Simulation summary

LiInI4 [P-3m1] by PBE+D3(BJ) => crystal density 5.422 g cm⁻³, average nearest-neighbor distance ⟨dNN⟩ 2.978 angstrom, unit-cell parameter a 4.239 angstrom, lattice parameter c 24.78 angstrom, ⟨d⟩ from the Li site to its 6 NNs 2.903 angstrom